[r2SCAN+rVV10] NbRu3 (space group P63/mmc, No. 194): atomic volume = 14.4 Å3/atom
[HSEsol] double perovskite Ba2CdWO6 (space group Fm-3m, No. 225): softest optical mode frequency at q = 0 (negative if unstable) = -85.25 1/cm
[rVV10] TaWSe3S (space group Pm, No. 6), -0.75% biaxial strain in the (001) plane: density of states within about 0.2 eV of the Fermi energy = 0.554 states/eV per atom, total energy per atom referenced to zero strain = 1.676 meV/atom, mean in-plane stress σ_∥ (positive = tensile) = -1.598 GPa
[OFR2] MgAu2AgAl2 (space group P-3m1, No. 164): atomic volume = 16.5 Å3/atom